Simulation summary

Within HSE06, Cs2Ni3S4 (space group Fmmm) is found to have a theoretical band gap of 2.41 eV.
Within HSEsol, the (10-11) surface of Ta6NbCo6 (space group R-3m) (4.2 Å film) is found to have a theoretical band gap of 0.00 eV.
the (0001) Sc4IrNi2 surface (space group R-3m) (7.2 Å thick film) was studied in PBEsol, where its theoretical band gap equals 0.00 eV.
Within PBEsol, the (1 1 0) NbMoPd4 surface (space group Pmmm) (4.5 Å thick film) is found to have a theoretical band gap of 0.00 eV.
Within HSE12s, the (10-11) surface of Ta2Nb5 (space group R-3m) (7.9 Å film) is found to have a theoretical band gap of 0.00 eV.
The (110) surface of LiGaSi (space group F-43m) (22.6 Å film) was studied in HISS, where its theoretical band gap equals 0.21 eV.
WMo2ReSe8 (space group Pm) was studied in HSE06+D3(BJ), where its theoretical band gap equals 0.00 eV.
Within HSE03, Ag3Te2 (space group P-421m) is found to have a theoretical band gap of 0.00 eV.
Within LDA, the (1 0 0) Ag4Al3 surface (space group Immm) (6.1 Å thick film) is found to have a theoretical band gap of 0.00 eV.
Within LDA, the (0001) Mg3YSc3 surface (space group P63/m) (13.1 Å thick film) is found to have a theoretical band gap of 0.00 eV.
Within B3LYP, KAg3ZrSe4 (space group P-43m) is found to have a theoretical band gap of 2.34 eV.
AlIn3N3As (space group Pm) was studied in MS1, where its theoretical band gap equals 0.00 eV.